{"compound": "film of TmIn3(100) on GdNbO4(110)", "method": "r2SCAN+rVV10", "shortest distance across the interface [Å]": 2.16, "dipole potential step across the interface [eV]": 1.82}
{"compound": "HfNBr on phosphorene", "method": "HSE06 with r2SCAN's spin-orbit shift", "calculated band gap Eg of phosphorene [eV]": 1.554, "calculated band gap Eg of HfNBr [eV]": 2.972}
{"compound": "film of MgO2H2(0001) on HfS2(0001)", "method": "r2SCAN+rVV10", "work per unit area to separate the interface into two free surfaces [J/m²]": 0.25, "shortest distance across the interface [Å]": 2.40, "dipole potential step across the interface [eV]": -0.60}
{"compound": "Pt in place of Ti at the interface of C49-TiSi2(021) on Si(110)", "system": "0.6×10¹⁴ per cm²", "method": "r2SCAN", "remark": "another sort of site lies lower; a nearly equal site gives another shift; the contact is strongly strained; an idealized interface; this method failed its lab check", "dopant energy at the interface minus that in bulk C49-TiSi2 [eV]": -1.81}
{"compound": "crystalline Ru3Ni/a-HfO2 interface, with 7 interfacial O atoms per nm²", "method": "r2SCAN with HSE06 band edges", "remark": "a learned potential made the glass; doubtful", "p-type barrier height [eV]": 2.516}
{"compound": "film of ZrRh3(110) on Pb2ZrTiO6(110) [perovskite (100)]", "method": "r2SCAN+rVV10", "shortest distance across the interface [Å]": 2.08, "dipole potential step across the interface [eV]": 0.71}
{"compound": "film of Sr2Si(001) on LaAsTe(100)", "method": "r2SCAN+rVV10", "work per unit area to separate the interface into two free surfaces [J/m²]": 1.12, "shortest distance across the interface [Å]": 3.10, "dipole potential step across the interface [eV]": 0.12}
{"compound": "Ir2Si on 6H-SiC(000-1)", "method": "r2SCAN", "γ_int [J/m²]": 1.10}
{"compound": "SnS on MoTeSe", "method": "HSE06 with r2SCAN's spin-orbit shift", "calculated band gap Eg of MoTeSe [eV]": 1.592, "calculated band gap Eg of SnS [eV]": 2.126}
{"compound": "Os(0001)/wurtzite-structured AlN(10−10)", "method": "r2SCAN+rVV10", "interface distance d_int [Å]": 2.14}
{"compound": "film of AlNbO4(110) on CsF(110)", "method": "r2SCAN+rVV10", "work per unit area to separate the interface into two free surfaces [J/m²]": 1.19, "shortest distance across the interface [Å]": 1.86, "dipole potential step across the interface [eV]": 3.64}
{"compound": "film of ScPd3(100) on CuSe2(101)", "method": "r2SCAN+rVV10", "work per unit area to separate the interface into two free surfaces [J/m²]": 2.50, "shortest distance across the interface [Å]": 2.42, "ΔΦ (ScPd3 relative to CuSe2) [eV]": -1.06}